{"formula": "BaGe3Pt", "sg": "I4mm", "xc": "r²SCAN", "net magnetic moment μ [Bohr magnetons per atom]": 0.00}
{"formula": "PtSnTe", "sg": "Pca21", "xc": "r2SCAN+rVV10", "crystal density [g/cc]": 10.59, "decomposition energy ΔEd (compound minus competing phases) [meV per atom]": -100, "cohesive energy of the solid [eV atom⁻¹]": 4.61}
{"formula": "S2Zr", "sg": "P-3m1", "xc": "r2SCAN's bands fitted to HSE06's (with spin-orbit coupling)", "HSE06+SOC band gap of the bands used [eV]": 1.36}
{"formula": "SrCuP", "sg": "P63/mmc", "xc": "r2SCAN, from the Fermi surface", "directionally averaged Drude plasma energy [eV]": 0.68}
{"formula": "AlTa", "sg": "Cmmm", "xc": "r2SCAN, from the Fermi surface", "directionally averaged Drude plasma energy [eV]": 5.25}
{"formula": "LaRhZr", "sg": "P4/nmm", "xc": "r2SCAN+D4", "compression modulus [GPa]": 89}
{"formula": "InSb-IV", "sg": "Cmcm", "case": "(001) surface plane, another cut", "xc": "r2SCAN+rVV10", "workfunction [eV]": 4.64, "measured": "InSb (zincblende, F-43m): work function 4.8 eV (300 K)"}
{"formula": "CaTiF6", "sg": "Fm-3m", "xc": "HSE06", "computed bandgap [eV]": 7.08}
{"formula": "CuGa2Rh", "sg": "Cmme", "case": "pair: Cu Ga", "xc": "PET-MAD, in a cluster expansion on structures that the potential relaxed and DFT didn't", "remark": "or higher", "complete disordering temperature (MLIP-based cluster expansion) [K]": 4000}
{"formula": "AsCuGeTe", "sg": "I212121", "xc": "HSE06", "computed direct gap Eg^dir [eV]": 0.49}
{"formula": "BaCu2Sn2", "sg": "C2/m", "xc": "r2SCAN+rVV10, from the optical spectrum", "free-carrier plasma energy [eV]": 4.10}
{"formula": "L10 NiPt", "sg": "P4/mmm", "case": "(001) surface plane", "xc": "r²SCAN", "workfunction [eV]": 4.24}